Calculated properties

atomic I adsorbed on Ru(0001) precovered with 2.9 tmm per nm², 1.02 nm² cell, tmm: trimethylenemethane | optB88-vdW//rev-vdW-DF2 (remark: the same calculation in rev-vdW-DF2 missed its lab check on clean surfaces) | adsorption energy (negative if bound): -3.03 eV | change in adsorption energy from the clean surface (positive if weaker): 0.58 eV